First-principles data

- TlTaO$_4$ in P2/c, monoclinic: r²SCANh clamped-ion dielectric permittivity ε(∞) 5.04, lowest zone-center optical phonon frequency 85 cm^-1, highest Γ-point phonon frequency including LO–TO splitting 804 cm^-1
- Cs$_2$TlMoF$_6$ in Fm$\bar{3}$m, cubic: HSE06 Δn at 193 nm (HSE06 bands) 0.000, refractive index n at 193 nm from the HSE06 band structure 2.28
- CaAl2Si6O16 in P1: r2SCAN heat of formation -3.12 eV per atom [experiment: CaAl2Si6O16 (phase not stated): formation enthalpy = -1828 kcal/mol (298 K)]
- Y$_2$CoIn$_8$ in P4/mmm, tetragonal: r²SCAN, from the Fermi surface average plasma frequency ω$_p$ 3.99 eV
- KZr$_4$Se$_8$ in R$\bar{3}$m, rhombohedral: r2SCAN electrical resistivity of a square nanowire 8 nm wide at 300 K (r2SCAN, with any SOC correction) 104.2 μΩ-cm, Drude relaxation time at 300 K (r2SCAN, with any spin-orbit correction) 9.7 fs, Ziman resistivity ρ$_e$-ph at T = 77 K 21.71 μΩ-cm, unscreened plasma frequency (r2SCAN, spin-orbit corrected where applicable) 2.04 eV, phonon-limited TCR at 300 K (r2SCAN, including any SOC correction) 0.354 % per K, resistivity anisotropy ρ$_{max}$/ρ$_{min}$ (r2SCAN, with any spin-orbit correction) 64.63
- Mg$_6$Pd(130) surface in Cmcm, orthorhombic: r2SCAN electron work function 3.79 eV
- Mn$_8$Ge in Fmmm, orthorhombic: r2SCAN mass per unit volume 6.40 g cm⁻³, formation energy with respect to competing phases 28 meV per atom, cohesive energy 3.35 eV per atom, D(E$_F$) 0.58 per eV per atom
- VO in Pmmn, orthorhombic, temperature: 300, mass of: O, mass: 32.0: Boltzmann equation in r²SCAN+U, with O's mass set to 32 (remark: without scattering by spins) κ$_l$,avg (300 K, BTE, r2SCAN+U, mass of one element modified) 70.38 W m-1 K-1, κ$_L$ along the highest-κ$_L$ direction with one element's mass modified (BTE, r²SCAN+U, 300 K) 84.40 W m-1 K-1, r2SCAN+U BTE phonon thermal conductivity κ$_{ph}$ in the direction of poorest heat conduction at 300 K, with one element's atomic mass changed 59.93 W m-1 K-1, ratio of highest to lowest directional lattice thermal conductivity at 300 K from the Boltzmann transport equation with r2SCAN+U and a modified atomic mass for one element 1.41, mean lattice thermal conductivity κ$_l$ at 300 K with all elements monoisotopic and one assigned a different mass (Boltzmann transport, r2SCAN with a Hubbard U) 70.59 W m-1 K-1, κ$_{lat}$(300 K) along the a axis from the BTE with r2SCAN+U force constants and mass substitution on one element 84.40 W m-1 K-1
- Ta$_3$Pd$_2$ in I4/mmm, tetragonal: r²SCAN+rVV10 volume 16.5 Å3/atom
- BaAu$_2$O$_4$ in I4$_1$/a, tetragonal: r2SCAN heat of formation -1.22 eV per atom
- MnPd7Ge2 in I4/mmm, (100) surface: r2SCAN surface energy σ 1.42 J/m^2
- Zr3Co8Cu in R3m: r²SCAN+DMFT at 600 K with a fixed double counting, paramagnetic, from the conductivity under 0.5 eV DMFT plasma frequency from the optical conductivity below 0.5 eV 4.35 eV
- CaRh$_2$Si$_2$ in I4/mmm, tetragonal: r2SCAN heat of formation -1.05 eV per atom
- HgZnTe$_2$ in I$\bar{4}$2d, tetragonal, temperature: 300: PBEsol c-axis lattice thermal conductivity at 300 K (BTE, PBEsol) 1.73 W m-1 K-1
- Sc$_4$TiNi$_5$ in P4/mmm, tetragonal: r2SCAN elastic shear modulus 47 GPa, modulus of elasticity 126 GPa
- Ga3AsTeSe2 in Cm, (010) surface: r²SCAN+rVV10 surface energy σ 0.53 J/m^2
- Ba2ZnTeO6 in R-3m: HSEsol calculated smallest valence-to-conduction band separation at the same k-point 4.23 eV, mass per unit volume 6.85 g cm⁻³, formation energy with respect to competing phases 8 meV per atom
- LiCu2SbS4 in I-42m: HSE06 calculated smallest valence-to-conduction band separation at the same k-point 1.51 eV, mass per unit volume 3.91 g cm⁻³, formation energy with respect to competing phases -1 meV per atom
- Zn$_2$SiS$_4$ in I$\bar{4}$2m, tetragonal: r2SCAN volume 20.7 Å3/atom
- Nb$_3$AsTe$_3$ in P6$_3$/m, hexagonal: r²SCAN, at 300 K with vibrations V(300 K) from r2SCAN with phonon contributions 24.64 Å3/atom
- half-Heusler YNiSb: r2SCAN bulk modulus B 98 GPa
- Bi4TeSe2 in R-3m: r²SCAN+D4 volume 32.2 Å3/atom
- NbSi in Cmcm, orthorhombic, partner: sapphire(0001): r2SCAN r2SCAN work of adhesion W$_{ad}$ to α-Al₂O₃(0001) 0.60 J/m^2
- Hf$_4$BN$_3$ in C2/m, monoclinic: r2SCAN bulk modulus B 249 GPa